DFT results

- InP, Mn-for-In substitution (MnIn), charge -1, spin 5/2, about Td symmetry, nucleus: Mn with 4 P at 2.48 Å, part of the defect and with the most spin: PBEsol on HSE06 geometries net spin on the atom (in its Voronoi cell) 4.392 electrons